First-principles data

Ni in place of one Al atom in the top plane of the Al-terminated Al3Ti(110) surface; rev-vdW-DF2; Ni height above the topmost atoms of the clean surface -0.25 Å; off-site displacement of Ni 0.25 Å; Ni–Al nearest-neighbour distance 2.39 Å; Ni–Ti nearest-neighbour distance 2.73 Å; QTAIM charge of Ni -1.33 e; largest atomic displacement in the host lattice 0.14 Å
SiN* ⟶ N* + Si* dissociation on the Si-terminated (111) facet of NiSi$_{2}$; harmonic transition-state theory on optB88-vdW//rev-vdW-DF2 (remark: the same calculation in rev-vdW-DF2 missed its lab check on barriers; the surface itself rearranges); lg(k$_{fwd}$/s⁻¹) at 200 °C 1.2; lg(k$_{fwd}$/s⁻¹) at 300 °C 3.2; lg(k$_{fwd}$/s⁻¹) at 400 °C 4.6; log10 of the site-normalized backward rate constant in s⁻¹ at unit coverages, 300 °C 8.7